DFT results

cyclic BBB adsorbed on the Mo(110) surface by rev-vdW-DF2 (remark: this method missed its lab check) → energy of formation from BH3(g) and H2(g) -2.98 eV
titanium disilicide (TiSi2) in Fddd, substrate-free layer, 1.85 nm thick, parallel to the (010) plane, with a the shortest axis and c the longest, 27 atomic layers, both faces Si-terminated and cut 0.72 Å above the next Ti layer, 300 K, current along [10-1] by DFT (r2SCAN) (remark: not checked against measurements) → width-normalised ballistic conductance for a chemical potential shift of -0.2 eV 11.2 G₀/nm, width-normalised ballistic conductance for a chemical potential shift of -0.1 eV 10.9 G₀/nm, width-normalised ballistic conductance for a chemical potential shift of +0.1 eV 9.87 G₀/nm, width-normalised ballistic conductance for a chemical potential shift of +0.2 eV 9.50 G₀/nm
intermediate of the gas-phase reaction Ru(C2H5)Cp(CO)2 + SiCl(OSiH3)3 → RuCpCl(CO)2 + Si(OSiH3)3(CH2CH3), singlet, whose only reacting bonds are the old Ru-C and the new Si-C; second reactant: a molecular model of a chloride; surface modeled: silica by r2SCAN-D4//ωB97X-D3(BJ) (remark: not checked against measurements) → H_rel (298 K, separated reactants as zero) 127.9 kJ/mol
HfO2 in Pca21, Mg migration by the interstitial mechanism, path: the lowest for long-range travel along one line, charge +2 by DFT (r2SCAN) (remark: not checked against measurements) → diffusion barrier at -1.5% volume change under isotropic (hydrostatic) strain 2.321 eV, diffusion barrier at +1.5% volume change under isotropic (hydrostatic) strain 2.395 eV, migration energy at +2% biaxial strain in the (001) plane 2.491 eV, diffusion barrier under uniaxial [100] loading, strain -1% 2.343 eV, diffusion barrier under uniaxial [100] loading, strain +1% 2.378 eV
the gas-phase reaction TaF4(NEtMe) → TaF4(NHMe) + C2H4 by ωB97M-V//PBE0-D3(BJ) (remark: not checked against measurements) → one-step enthalpy of the transition state relative to the reactants at 298 K 292.7 kJ/mol, Δ‡G (one step, 298 K, 1 bar) 291 kJ/mol, Δ‡G (one step, 500 K, 1 bar) 290 kJ/mol, Δ‡G (one step, 700 K, 1 bar) 288 kJ/mol
reactant complex of the gas-phase oxidative addition Ru(cymene) + SiH2Cl2 → RuH(SiHCl2)(cymene), triplet; cymene: p-cymene by PBE0-D3(BJ)//ωB97X-D3(BJ) (ωB97X-V for some structures) (remark: not checked against measurements) → H_rel (298 K, separated reactants as zero) -20.8 kJ/mol
gas-phase oxidative addition Ir(MeCp) + HI → IrH(MeCp)I by ωB97X-D3(BJ) → r(I···H) in the product (cleaved bond) 2.94 Å, residual I···H Mayer bond order in the product after cleavage of that bond 0.00, length of the newly formed Ir–I bond in the product 2.54 Å, Mayer bond order of the product's new iridium–iodine bond 0.98, length of the newly formed Ir–H bond in the product 1.60 Å, Mayer bond order of the product's new iridium–hydrogen bond 0.93
amorphous InZnO_x (In/Zn = 2/1), O atom (bonded to 4 In; 3.82 Å from the defect) at an O vacancy (charge +2; the missing O was bonded to 3 In; nearest metals In at 2.2 Å, In at 2.4 Å, In at 2.6 Å, In at 3.2 Å and Zn at 3.3 Å) by HSE06 on r2SCAN geometries (remark: such values missed their lab check; a learned potential made the glass) → nuclear quadrupole coupling constant C_Q of ¹⁷O 1.94 MHz